Calculated properties

## Si-rich hydrogenated amorphous silicon nitride (a-SiN:H, 13 at.% H, Si52N56H16 supercell), reaction Si-Si + NH3 → Si-NH2 + H-Si of one molecule with one Si-Si bond, mean value for 3 representative bonds
r2SCAN on r2SCAN+rVV10 geometries results
remark: barely checked against measurements; the glass is a bond-switching model; probably about 0.2 eV too low, to judge by coupled cluster on molecules; many such bonds gave no path; at some sites a higher saddle may lie on the way
transition-state energy (relative to the free gas and the empty glass): 2.77 eV

## wurtzite ZnO (P63mc), Ag on Zn's site next to interstitial Li, charge 0, Cs symmetry, local vibrational mode: the highest of 6
r2SCAN results
remark: its lab check passed, but had no case like this
isotope shift of the harmonic wavenumber (⁶Li in place of ⁷Li at the defect's Li): 44.1 cm-1

## dehydrated a-SiO2 (strained, exposed Si sites, 1.4 free OH nm⁻²), C atom (bonded to 2 H and 2 C) of intact adsorbed (3-aminopropyl)triethoxysilane, adsorption density 0.69 nm⁻²
HSE06 ΔSCF on r2SCAN+rVV10 geometries results
remark: its lab check passed, but had no case like this; one small patch, and a learned potential made the glass; the surface is metastable, as it has a lower form
core-level C 1s binding energy (from the vacuum level of the adsorbate-free surface, calibrated to one measured line): 291.09 eV

## lone Mo adatom on the Mn-alloyed Al(111) surface, with Mn in 25% of top-layer sites
PBEsol results
remark: not checked against measurements; the adatom is metastable, as it's lower once it enters or rearranges the surface; the adatom is partly embedded, or the surface buckles under it; the added element's arrangement is assumed
barrier for exchange with a surface atom: 0.278 eV

## exchange reaction MoH3Cl2(g) + SiH4(g) → MoH4Cl(g) + SiH3Cl(g)
transition-state theory with Eckart tunneling on PBE0-D3(BJ)//ωB97X-D3(BJ) results
remark: not checked against measurements; a lower saddle may exist
log10 of the rate constant in cm³ molecule⁻¹ s⁻¹ (100 °C, high-pressure limit): -20.9
log10 of the rate constant in cm³ molecule⁻¹ s⁻¹ (200 °C, high-pressure limit): -19.3
log10 of the rate constant in cm³ molecule⁻¹ s⁻¹ (300 °C, high-pressure limit): -18.2
log10 of the rate constant in cm³ molecule⁻¹ s⁻¹ (400 °C, high-pressure limit): -17.4

## gas-phase protolysis Si(CH3)3(N(CH3)2) + CH3SH → Si(CH3)2(N(CH3)2)(SCH3) + CH4
CCSD(T)//ωB97X-D3(BJ) results
reaction enthalpy at 298 K: -73.2 kJ/mol

## O vacancy with added H and F near the a-SiO2/a-InGaZnO4 interface, in the amorphous InGaZnO4, 3.3 Å away from interface 1
HSE06 results
remark: one site in one model; includes a wider rearrangement of the stack; a lower structure may be missing; not checked against measurements
binding energy (positive if bound) relative to a free H atom and a free F atom (charge +2 before and after): 7.35 eV
binding energy (positive if bound) relative to a free H atom and a free F atom (Fermi level at the VBM of amorphous InGaZnO4): 7.35 eV
binding energy (positive if bound) relative to a free H atom and a free F atom (Fermi level at mid-gap of amorphous InGaZnO4): 7.35 eV
binding energy (positive if bound) relative to a free H atom and a free F atom (Fermi level at the CBM of amorphous InGaZnO4): 7.35 eV

## O-doped BP (F-43m, 6.7×10²⁰ cm⁻³, 1.56% of P sites substituted), periodic dopant array, charge state q = 0, cell fixed to the undoped r2SCAN lattice, local symmetry 3m, no SOC
r2SCAN results
remark: not checked against measurements
share of the conduction band edge on O: 1.8 %
spin splitting of the conduction band edge (minority minus majority): -0.112 eV